First-principles data

## InS (indium monosulfide), two-dimensional (2D) nanosheet
DFT (PBEsol) results
mean in-plane stiffness (2D Young's modulus): 57.79 N/m

## CaAl2S4 (I422), +0.8% uniaxial strain along [100]
r2SCAN meta-GGA results
mh* (harmonic average over directions): 1.161 m_e
E(ε) − E(0): 0.124 meV/atom
applied uniaxial stress (σ > 0 for tension): 0.291 GPa